Simulation summary

Q: What does rev-vdW-DF2 give for the Mo(OH)Cl4 adsorbate on Mo(110) (remark: some starts fell apart, so it may be short-lived)?
A: The shortest bond between an Mo atom of the adsorbate and an Mo atom of the surface is 2.50 Å, the shortest Cl–Mo bond length between adsorbate and surface is 2.50 Å, the shortest O–Mo bond length between adsorbate and surface is 2.21 Å, the longest Mo-Cl bond length in the adsorbate is 2.65 Å, the Mo–O bond length in the adsorbate is 2.18 Å and the O–H bond length in the adsorbate is 0.98 Å.